crystal; symmetry; case; functional; remark; formation energy E_f [eV]
InGaAl2P4; Pm; neutral In interstitial, 32-atom cell, from the pure elements; DFT-PBE; doubtful: it includes the strain energy of another functional's geometry; 3.4
TiMnPd2Sb2; R3m; neutral Pd-on-Ti antisite, 24-atom cell, from the pure elements; PET-OMat-S (machine-learned potential); -; 0.8
Si2CGe; R3m; neutral C-on-Ge antisite, under +0.5% of biaxial strain in the (0001) plane (on the ordered crystal's own axes), 28-atom cell, from the pure elements; vdW-DF-C09; doubtful: it includes the strain energy of another functional's geometry; -0.8
Zr₂Sn₂S₇Se; Cm; V_{S}[0] (site 3 of 5), 24-atom simulation cell, with respect to the elemental phases; optB86b-vdW; doubtful: it includes the strain energy of another functional's geometry; 1.5
Ga2AsP; P3m1; neutral P-on-As antisite (site 1 of 3), 36-atom cell, from the pure elements; SevenNet-0 (machine-learned potential); -; -0.2
cubic MnZrF₆; -; V_{Mn}[0], 32-atom simulation cell, with respect to the elemental phases; DFT-PBEsol; -; 5.2
Mo4S3Se3Te2; Pm; neutral Mo vacancy (site 1 of 4), 24-atom cell, from the pure elements; optB86b-vdW; doubtful: it includes the strain energy of another functional's geometry; 5.3
Bi₂InSbTe₆; -; V_{Te}[0] (next to 1 Bi and 2 Sb) in a sheet, 20-atom simulation cell, with respect to the elemental phases; DFT-PBE; doubtful; 1.1
TaNbN2; Pmma; neutral N vacancy (next to 2 Nb and 4 Ta), 32-atom cell, from the pure elements; PET-OMAD-S (machine-learned potential); -; 2.3
CsRbGeF₆; F-43m; V_{Cs}[0], 36-atom simulation cell, with respect to the elemental phases; MACE-MPA-0 (machine-learned potential); -; 5.2
BaZrO3; P4/mmm; neutral O vacancy (site 2 of 2), under +1.5% of biaxial strain in the (001) plane, 30-atom cell, from the pure elements; SevenNet-0 (machine-learned potential); -; 6.3
3R-WS2; R3m; neutral S interstitial, 36-atom cell, W-rich; r2SCAN+rVV10; doubtful: it includes the strain energy of another functional's geometry; 6.2
L12 MnNi₃; -; V_{Mn}[0], Mn-rich case, periodic cell with 32 atoms; SevenNet-0 (machine-learned potential); -; 1.7
Li₂RhGa intermetallic; F-43m; V_{Li}[0] (next to 4 Ga and 4 Li), 32-atom simulation cell, with respect to the elemental phases; DFT-PBE; doubtful: it includes the strain energy of another functional's geometry; 1.0
Cd₃SSe₂; Cm; V_{Cd}[0] (site 6 of 6), 36-atom simulation cell, with respect to the elemental phases; DFT (r2SCAN); -; 4.1
ordered In₀.₅Al₀.₅N; P3m1; V_{N}[0] (next to 1 Al and 3 In), 36-atom simulation cell, with respect to the elemental phases; WC; doubtful: it includes the strain energy of another functional's geometry; 2.2
TaWSi₄ (tantalum tungsten silicide); C2/m; V_{W}[0], 36-atom simulation cell, with respect to the elemental phases; DFT (r2SCAN); -; 4.1
MgSn2O3; P21/m; neutral O vacancy (next to 4 Sn), 24-atom cell, from the pure elements; PBE+D3(BJ); -; 3.8
InCu3O2; R-3m; neutral Cu vacancy, 24-atom cell, from the pure elements; DFT-PBEsol; -; 0.1
ordered Mg₀.₅Zn₀.₅O; P4/mmm; V_{Zn}[0], 32-atom simulation cell, with respect to the elemental phases; DFT-PBEsol; doubtful; 3.7
GeSi₄C₄Sn; P3m1; V_{C}[0] (site 3 of 4), 30-atom simulation cell, with respect to the elemental phases; PET-OMat-S (machine-learned potential); -; 3.3
MgPbCSe; R3m; Se_{C}[0], 28-atom simulation cell, with respect to the elemental phases; PBE+D3(BJ); doubtful: it includes the strain energy of another functional's geometry; -5.2
SnGeO4; Cmmm; neutral F interstitial, 24-atom cell, from the pure elements; DFT-PBE; -; 1.5
four-layer hexagonal BaRuO₃; -; V_{O}[0] (site 2 of 2), 40-atom simulation cell, with respect to the elemental phases; DFT-PBEsol; -; 4.1
Ag3In; P-3m1; neutral Ag vacancy (next to 12 Ag), 36-atom cell, Ag-rich; DFT (LDA); doubtful: it includes the strain energy of another functional's geometry; 1.3
Zr₃CN; R3c; V_{Zr}[0], 30-atom simulation cell, with respect to the elemental phases; DFT (LDA); doubtful: it includes the strain energy of another functional's geometry; 4.9
ordered Sc₀.₅Ga₀.₅N; P3m1; Oᵢ[0], 36-atom simulation cell, with respect to the elemental phases; SevenNet-0 (machine-learned potential); -; -0.3
RuCuAl₄ intermetallic; R-3m; V_{Ru}[0], 24-atom simulation cell, with respect to the elemental phases; rVV10; doubtful: it includes the strain energy of another functional's geometry; 1.5
MgGeO₃; P1; V_{Mg}[0] (6-fold site), 30-atom simulation cell, with respect to the elemental phases; SevenNet-0 (machine-learned potential); -; 7.1
HfSnO₄ (hafnium tin oxide); Cmmm; V_{O}[0] (next to 1 Hf and 2 Sn), 24-atom simulation cell, with respect to the elemental phases; DFT-PBEsol; -; 4.5
Al₂In₂GaP₅ (aluminum indium gallium phosphide); Pm; V_{P}[0] (site 8 of 10), 40-atom simulation cell, with respect to the elemental phases; DFT (r2SCAN); doubtful: it includes the strain energy of another functional's geometry; 3.4
NaLuS₂ (sodium lutetium sulfide); R-3m; V_{S}[0], 28-atom simulation cell, with respect to the elemental phases; DFT-PBE; -; 4.6